Compound & System & Functional & Remark & Result \\
\hline
the aqueous oxidation of the Si-Sb bond of SiH2(OH)-SbH2 (a cluster model of antimony-doped silicon) by H2O2 with F⁻ & 3 further explicit waters, etchant at 1 mol/L, its parts already together, an alternative to the lowest path found, multistep oxidation & ωB97M-V/C-PCM//B3LYP-D4 & this method missed its lab check; a structure keeps a stray imaginary mode & ΔG‡ at 25 °C (maximum rise in G from the reactants or any prior minimum) 66.2 kJ mol⁻¹ \\
reaction Si(OH)3-SiF3 + H2O (Si-Si cleavage, aqueous, Si cluster model) & in neat water with 3 additional explicit waters, associative route & LC-ωPBE-D3(BJ)/SMD//B3LYP-D4 & this method missed its lab check & ΔG‡ at 25 °C (maximum rise in G from the reactants or any prior minimum) 65.6 kJ mol⁻¹; log10 of the per-bond transition state theory rate in s⁻¹ at 25 °C in pure H2O 1.3 \\
cleavage of the Si–N bond of the silicon nitride cluster model Si(OH)3-NHSiH3 by HF in aqueous solution & 6 additional explicit water molecules, 1 M etchant, associative mechanism & r²SCAN-D4/SMD//B3LYP-D4 & this method missed its lab check; ωB97M-V's Si-N barriers are far below those from measured etch rates & ΔG‡ at 25 °C (maximum rise in G from the reactants or any prior minimum) 41.2 kJ mol⁻¹; log10 of the per-bond transition state theory rate in s⁻¹ at 25 °C in 1 M etchant 5.6 \\
aqueous cleavage of the Ge-Ge bond of GeH-Ge at a corner of a ten-atom cage cut from germanium and capped with H, as on a (111) face (a cluster model of germanium) by HF & reactants plus 3 explicit H2O, etchant conc. 1 M, dissociative mechanism & ωB97M-V/SMD//B3LYP-D4 & this method missed its lab check; ωB97M-V's barriers for Ge and SiGe are far above those from measured etch rates & ΔG‡ at 25 °C (maximum rise in G from the reactants or any prior minimum) 177.1 kJ mol⁻¹; log10 of the per-bond transition state theory rate in s⁻¹ at 25 °C in 1 M etchant -18.2; log_10 of the per-bond second-order Eyring rate constant (M⁻¹ s⁻¹) at 25 °C in the dilute limit -18.2 \\
acidic hydrolysis of SiH(CH3)2-OSiH3 at the Si-O bond by H3O⁺ in water (cluster model of a silylated oxide or low-k film) & 3 additional explicit water molecules, 1 M etchant, associative mechanism & ωB97M-V/SMD//B3LYP-D4 & this method missed its lab check; probably too high, as the hydronium must stay beside the bond & ΔG‡ at 25 °C (maximum rise in G from the reactants or any prior minimum) 84.1 kJ mol⁻¹; log10 of the per-bond transition state theory rate in s⁻¹ at 25 °C in 1 M etchant -1.9; log_10 of the per-bond second-order Eyring rate constant (M⁻¹ s⁻¹) at 25 °C in the dilute limit -1.9 \\
Si–Si scission by aqueous HF/H3O⁺ in SiH2(OH)-SiH3 (Si cluster model) & 3 more waters included explicitly, 1 mol dm⁻³ etchant with its components already associated, proceeds associatively, not by the lowest path found & ωB97M-V/C-PCM//B3LYP-D4 & this method missed its lab check & ΔG‡ at 25 °C (maximum rise in G from the reactants or any prior minimum) 124.0 kJ mol⁻¹ \\
Si-H bond cleavage of cluster SiH2(GeH3)-H (SiGe model) by OH⁻(aq) with N(CH3)4⁺(aq) & associative route in 1 M pre-associated etchant with 3 extra explicit solvent waters & r²SCAN-D4/SMD//B3LYP-D4 & this method missed its lab check & ΔG‡ at 25 °C (maximum rise in G from the reactants or any prior minimum) 66.8 kJ mol⁻¹; log10(k_Eyring/s⁻¹) per bond at 25 °C with 1 mol/L pre-associated etchant 1.1 \\
Si-N bond rupture at SiF2-NH in the SiF2NH(SiH2NH) ring by F⁻ in aqueous solution, as a cluster model of SiN_x & 3 additional explicit water molecules, 1 M etchant, associative mechanism & ωB97M-V/C-PCM//B3LYP-D4 & this method missed its lab check; ωB97M-V's Si-N barriers are far below those from measured etch rates & ΔG‡ at 25 °C (maximum rise in G from the reactants or any prior minimum) 33.8 kJ mol⁻¹; log10 of the per-bond transition state theory rate in s⁻¹ at 25 °C in 1 M etchant 6.9 \\